{"compound": "cubic Cu", "space_group": "Fm-3m, no. 225", "system": "W_Cu–S_Cu defect pair, 108-site supercell, 2.38 Å apart, on lattice sites 2.53 Å apart, sharing 4 host neighbours", "method": "r2SCAN", "shortest S-Cu distance [Å]": 2.49, "displacement of S off the lattice site [Å]": 0.09}